Calculations on Ni9Co2Fe (space group P4/mmm) with PBEsol+SOC yield a density of states within about 0.4 eV of the Fermi level of 1.256 states/eV per atom, a largest spin moment on one atom of 2.756 μB and a largest orbital moment on one atom, in size of 0.103 μB.